compound, case, theory, remark, log10 of the uptake rate on Ru(0001) over that on Si3N4 (150 °C), log10 of the uptake rate on Ru(0001) over that on Si3N4 (250 °C), log10 of the uptake rate on Ru(0001) over that on Si3N4 (350 °C)
bare Ru(0001) versus amorphous Si3N4 with 4.3 NH2 and 4.3 NH per nm², "initial uptake of tricarbonyl(2,3-dimethylbutadiene)ruthenium after the inhibitor 3-hexyne (100 Pa; a full layer wherever it stays), precursor at 10 Pa", transition-state theory on r2SCAN+rVV10 (no better than guessing on published processes), "this method missed its lab check on sticking probabilities; first steps on ideal surfaces, not a film's selectivity; one patch of a glass that a learned potential made; the slab has a lower form; this approach missed its lab check on selectivity; uptake on Ru(0001) is rough", -7.3, -6.4, -5.7